compound & case & method & remark & Arrhenius activation energy of molecular desorption at 250 °C [eV] & lg(k_des/s⁻¹), molecular desorption, T = 150 °C & lg(k_des/s⁻¹), molecular desorption, T = 250 °C & lg(k_des/s⁻¹), molecular desorption, T = 350 °C & lg(k_des/s⁻¹), molecular desorption, T = 450 °C \\
\hline
α-cristobalite SiO2(101) surface with 4.9 NH2 groups per nm² & aniline adsorbed, surface cell area 1.63 nm² & transition-state theory on HSE06-D3(BJ)//r2SCAN+rVV10 & not checked against measurements; the slab has a lower form; the surface is metastable, as it has a lower form & 0.66 & 9.0 & 10.6 & 11.6 & 12.3 \\